First-principles data

BiTe (space group Pm) by r2SCAN+rVV10 → ρ_calc 8.11 g/cm³, energy relative to the most stable decomposition products 45 meV atom⁻¹, cohesive energy (E_coh) 2.71 eV atom⁻¹, density of states at the Fermi energy 0.35 per eV per atom [expt.: BiTe (tsumoite, P-3m1): density = 8.16 g/cm³ (measured specific gravity)]
TiMgN₂ (space group #166) by r2SCAN+rVV10 → ρ_calc 4.28 g/cm³, energy relative to the most stable decomposition products -126 meV atom⁻¹, cohesive energy (E_coh) 5.71 eV atom⁻¹
RhAl₄F₁₅ (space group #148), (112̄0)-oriented surface by DFT (r2SCAN) → surface formation energy 1.12 J m⁻²
KInTe2 (space group I4/mcm), (110) surface by r2SCAN+rVV10 → surface formation energy 0.31 J m⁻²
Cu2HgSnSe2S2 (space group C2) by r2SCAN+rVV10 → bulk elastic modulus 69 GPa
InZn₄Rb₃F₁₂ (space group #229) by r2SCAN+rVV10 → bulk elastic modulus 88 GPa
Pd₅Ni₂ (space group #139) by DFT (r2SCAN) → volume per atom 13.8 Å3/atom
KNaAgSeCl (space group Cmc21) by r2SCAN+rVV10 → volume per atom 25.7 Å3/atom
Zr₈Hf₇BiO₃₂ (space group #35) by DFT (r2SCAN) → ΔEf -3.55 eV atom⁻¹
HfSm₂N₃ (space group #12), (131)-oriented surface by DFT (r2SCAN) → Ead (intact NH₃, r2SCAN) -0.74 eV
GaIrMg₂ (space group #194), (0001)-oriented surface, slab: large by RPBE → H adsorption energy (RPBE) -0.48 eV, ΔE_CH₃* (RPBE) 0.95 eV, RPBE adsorption energy of H relative to that of CH₃ -1.43 eV
TiCu₁₆Gd₇O₃₂ (space group #1) by r2SCAN+U → G-modulus 66 GPa, Young's modulus 175 GPa
Zr₂Hf₅Ca₃N₁₀ (space group #166) by DFT (r2SCAN) → ΔEf -1.89 eV atom⁻¹
V₂Rh₃AgO₁₀ (space group #166) by r2SCAN+rVV10 → net spin moment 0.00 Bohr magnetons per atom
CoLaCa₅Ge₅ (space group #11) by DFT (r2SCAN) → net spin moment 0.00 Bohr magnetons per atom
Zr6AlN (space group R-3) by DFT (r2SCAN) → ρ_calc 6.10 g/cm³, energy relative to the most stable decomposition products 96 meV atom⁻¹, cohesive energy (E_coh) 5.90 eV atom⁻¹, density of states at the Fermi energy 0.87 per eV per atom